Calculated properties

ωB97M-V//ωB97X-D3(BJ) predicts that gaseous OsO3 (name: osmium trioxide) has an Os 5d character of the orbital vacated on vertical ionization of 60 %, an Os 6s character of the orbital vacated on vertical ionization of 25 %, an O 2p character of the orbital vacated on vertical ionization of 14 % and an RMS radius of the orbital vacated by vertical ionization of 1.3 Å.